According to DFT-r2SCAN, Ca₂PtAg (P2₁/m) has a ħω_p (intraband, unscreened) of 3.98 eV, a lowest of the three principal unscreened plasma energies of 3.32 eV, a lowest volume plasmon energy E_p of 8.97 eV, a localized surface plasmon resonance quality factor −ε_1/ε_2 at 633 nm of 0.22, a total solar absorptance of an opaque surface of 46 % and a visible light transmittance of a 10 nm film of 35 %.